LuCuCd2Se4 in P3m1, temperature: 300, bands: hse06, carriers: electrons, doping: 19 | AMSET (r2SCAN's bands fitted to HSE06's, with spin-orbit coupling) | AMSET electron mobility along the second-best axis at room temperature 262 cm²/Vs | relative contribution of polar optical phonons to electron scattering in the pure crystal at room temperature 97 % | Fröhlich scattering rate for electrons in the pristine material at room temperature 38.1 per ps | AMSET n-type conductivity at room temperature for n = 10¹⁹ cm⁻³ 497 S/cm | Seebeck coefficient calculated with AMSET at room temperature and an electron concentration of 10¹⁹ cm⁻³ -124 μV/K
cadmium orthosilicate (Cd2SiO4) in I-42m, temperature: 300, carriers: electrons, doping: 19 | DFT-r2SCAN | AMSET electron mobility along the second-best axis at room temperature 38 cm²/Vs | relative contribution of polar optical phonons to electron scattering in the pure crystal at room temperature 85 % | μ_n from AMSET at room temperature and 10¹⁹ electrons/cm³ 62 cm²/Vs | AMSET n-type conductivity at room temperature for n = 10¹⁹ cm⁻³ 100 S/cm | ZT at optimal n-type doping (T = 300 K, assumed κ_L) 0.08 | CBM deformation potential E_def 3.3 eV
ordered Cd0.5Zn0.5GeO3 in R3, temperature: 300, carriers: electrons, doping: 19 | DFT-r2SCAN | AMSET electron mobility along the second-best axis at room temperature 166 cm²/Vs | relative contribution of polar optical phonons to electron scattering in the pure crystal at room temperature 82 % | μ_n from AMSET at room temperature and 10¹⁹ electrons/cm³ 160 cm²/Vs | AMSET n-type conductivity at room temperature for n = 10¹⁹ cm⁻³ 257 S/cm | ZT at optimal n-type doping (T = 300 K, assumed κ_L) 0.08 | CBM deformation potential E_def 8.1 eV
wurtzite beryllium monosulfide in P63mc, temperature: 300, carriers: electrons, doping: 19 | DFT-r2SCAN | AMSET electron mobility along the second-best axis at room temperature 441 cm²/Vs | relative contribution of polar optical phonons to electron scattering in the pure crystal at room temperature 81 % | μ_n from AMSET at room temperature and 10¹⁹ electrons/cm³ 117 cm²/Vs | AMSET n-type conductivity at room temperature for n = 10¹⁹ cm⁻³ 187 S/cm | ZT at optimal n-type doping (T = 300 K, assumed κ_L) 0.32 | CBM deformation potential E_def 3.2 eV
zinc carbodiimide (ZnCN2) in I-4m2, temperature: 300, carriers: electrons, doping: 19 | DFT-r2SCAN | AMSET electron mobility along the second-best axis at room temperature 23 cm²/Vs | relative contribution of polar optical phonons to electron scattering in the pure crystal at room temperature 93 % | μ_n from AMSET at room temperature and 10¹⁹ electrons/cm³ 25 cm²/Vs | AMSET n-type conductivity at room temperature for n = 10¹⁹ cm⁻³ 40 S/cm | ZT at optimal n-type doping (T = 300 K, assumed κ_L) 0.09 | CBM deformation potential E_def 3.3 eV